We ran PBE0-D3(BJ)//ωB97X-D3(BJ) on the formation of the loosely bound complex NBr2⁻ and a free Cl atom by DEA to NClBr2 in the gas phase (remark: not checked against measurements) and found that its thermochemical threshold at 0 K is -0.76 eV.
We ran r²SCAN+rVV10 on atomic Cl adsorbed on β-Si3N4(0001) with 6.0 F and 6.0 NH per nm² (coverage of 0.67 × 10¹⁴ cm⁻²) (remark: the gap nearly closes, so it's sensitive to the cell and method) and found that its min. d(H···Cl), H-bond with surface N-H as the donor is 2.32 angstrom.
When the reaction SiCl3F* → SiCl3* + F* on Ni-terminated δ-Ni2Si(100) (axes b < a < c) is calculated with r²SCAN+rVV10//rev-vdW-DF2 (remark: the same calculation in rev-vdW-DF2 missed its lab check; only an estimate, as no saddle converged), the intrinsic activation energy of the surface step, from the adsorbed reactant is 1.12 eV and the transition-state level on the energy profile, with the gas-phase reactant as zero is 0.03 eV.
When a Zn atom (bonded to 4 O; 3.42 Å from the defect) at an O vacancy holding one H (charge +1; as H on metal; the missing O was bonded to 3 In and 1 Ga; nearest metals Ga at 1.9 Å, In at 2.3 Å, In at 2.4 Å, In at 2.5 Å and In at 3.0 Å) in low-density non-crystalline InGaZnO4 (mass density 5.53 g/cm³) is calculated with DFT (r2SCAN) (remark: such values missed their lab check; a learned potential made the glass), the C_Q (e²qQ/h) of ⁶⁷Zn is 12.8 MHz and the η (EFG) is 0.53.
We ran DFT (PBEsol) on the L12 Al3Sc(111) / 7 atomic planes of N-terminated rock-salt TiN(111) / L12 Al3Sc(111) junction (in bottom-up order, commensurate supercell of 1:4:1 surface cells, at most 2.3% strain, no twist between close-packed rows, electrodes mutually aligned) (remark: the same calculation in r2SCAN missed its lab check; an idealized interface) and found that its work of adhesion of the top Al3Sc on TiN is 5.09 J m⁻².
When the SiH2(OH)-Si(SiH3)(GeH3)2/H2O etch reaction (SiGe cluster model, Si-Si bond breaking, aqueous) (alt. to lowest path found, associative mechanism, pure H₂O, 3 additional explicit H₂O) is calculated with r²SCAN-D4/SMD//B3LYP-D4 (remark: this method missed its lab check), the Gibbs free energy barrier at 25 °C (largest rise from the reactants or any preceding minimum) is 77.3 kJ mol⁻¹.
We ran harmonic transition-state theory on rev-vdW-DF2 on CHCHCHCHCHO* dissociation to CHCHCCHCHO* + H* at the (0001) surface of ruthenium (remark: this method missed its lab check on barriers) and found that its lg(k_fwd/s⁻¹) at 200 °C is 11.8, its lg(k_fwd/s⁻¹) at 300 °C is 12.0, its lg(k_fwd/s⁻¹) at 400 °C is 12.2 and its log10 of the reverse rate coefficient in s⁻¹ per surface site at 300 °C, for unit coverages of the reacting species is 8.2.
When a Hf atom (in C7H11HfO2; bonded to 2 O and 5 C, and to O of the surface) of the adsorbed product of the step O-Hf(MeCp)2(OMe)* + H2O → O-Hf(MeCp)(OH)(OMe)* + MeCpH (earlier: Hf(MeCp)2Me(OMe) binds at O-H and loses Me as CH4) on α-cristobalite SiO2(101) surface with 4.9 single silanol groups per nm² (coverage 0.61 × 10¹⁴ cm⁻²) is calculated with HSE06 ΔSCF on r²SCAN+rVV10 geometries (remark: not checked against measurements; the product may have lower forms; less sure for a transition metal in a compound), the core-level Hf 4f7/2 binding-energy shift (relative to Hf bonded to O and 11 C in gaseous Hf(MeCp)2Me(OMe)) is 1.41 eV.
We ran PBEsol on r²SCAN geometries on P_Se at the (111) CTB in zinc selenide (F-43m, No. 216) (twinned by rotation, not reflection, net charge -1) (remark: not checked against measurements) and found that its dopant segregation energy at the site closest to the fault plane, taken from the side of the polar fault with the lower dopant energy, negative values meaning segregation is favored is 0.023 eV and its dopant segregation energy at the most favorable site near the fault, taken from the side of the polar fault with the lower dopant energy, negative values meaning segregation is favored is 0.006 eV.
When Mo(C6H6)2 adsorbed on AlN(0001) with every outermost Al atom capped, 75% by NH2 and 25% by NH3 (1.00 nm² slab cell, gas phase at 10 Pa) is calculated with transition-state theory on rev-vdW-DF2//r²SCAN+rVV10 (remark: not checked against measurements; a structure isn't fully relaxed; the polar slab has an unscreened field), the log10(θ) at adsorption-desorption equilibrium for the intact molecule, 250 °C, reactions ignored is -8.0.
When the isolated neutral P–Lu diatomic system (lowest-energy state found, with respect to the isolated atoms) is calculated with scalar-relativistic Hartree-Fock (remark: not checked against measurements), the two-body interaction energy at 0.6 Å separation is 819.9 eV, the two-body interaction energy at 0.7 Å separation is 482.6 eV, the two-body interaction energy at 0.8 Å separation is 301.6 eV, the two-body interaction energy at 0.9 Å separation is 193.5 eV, the two-body interaction energy at 1 Å separation is 124.4 eV and the two-body interaction energy at 1.1 Å separation is 80.25 eV.
When the reaction NH3* + F* → NH2* + HF* on Ir(111) precovered with 7.8 F per nm² (1.03 nm² cell) is calculated with harmonic transition-state theory on RPBE//rev-vdW-DF2 (remark: a lower path, on which other bonds change too, may exist; may be too fast, as any rise to the separated fragments isn't counted), the log10 of the forward rate coefficient in s⁻¹ per surface site at 200 °C, for unit coverages of the reactants is -2.5, the log10 of the forward rate coefficient in s⁻¹ per surface site at 300 °C, for unit coverages of the reactants is 0.3 and the log10 of the forward rate coefficient in s⁻¹ per surface site at 400 °C, for unit coverages of the reactants is 2.3.
When oxygen-site arsenic (As_O) in alpha-alumina (R-3c, No. 167) (spin-1/2 center with charge 0 and roughly C2 symmetry) is calculated with r²SCAN on HSE06 geometries, the total net spin on aluminum atoms is 0.11 electrons, the total net spin on arsenic atoms is 0.59 electrons and the total net spin on oxygen atoms is 0.30 electrons.
When the gas-phase dissociation VO2F → VOF + O is calculated with PBE0-D3(BJ)//ωB97X-D3(BJ) (remark: not checked against measurements), the energy required to break the bond at T = 0 K is 5.18 eV.
When oxygen-site arsenic (As_O) in m-hafnium oxide (on O bonded to 3 Hf at 2.08 Å on average, magnetization 0 μB per cell at charge +3 and 1 μB per cell at charge +2, not the lowest-energy form at charge +3) is calculated with hybrid DFT (HSE06) (remark: it has rearranged away from the named sites; one charge is never the lowest (negative U); such energies were too low in their lab check), the Eem for electron capture at q = +3 (vertical, if radiative) is 1.30 eV and the optical ionization energy (vertical) for electron detrapping from charge +2 is 4.54 eV.
We ran rev-vdW-DF2 on an adlayer of Cp on N-terminated ε-TaN(10-11) (slab cell with a surface area of 1.96 nm²) (remark: not checked against measurements) and found that its ΔEf per adsorbate at 0.5 nm^-2 vs. CH4(g) and H2(g), mean is 3.68 eV, its ΔEf per adsorbate at 1.0 nm^-2 vs. CH4(g) and H2(g), mean is 3.72 eV, its ΔEf per adsorbate at 1.5 nm^-2 vs. CH4(g) and H2(g), mean is 3.74 eV, its ΔEf per adsorbate at 2.0 nm^-2 vs. CH4(g) and H2(g), mean is 3.80 eV, its ΔEf per adsorbate at 2.6 nm^-2 vs. CH4(g) and H2(g), mean is 3.94 eV and its ΔEf per adsorbate at 3.1 nm^-2 vs. CH4(g) and H2(g), mean is 4.00 eV.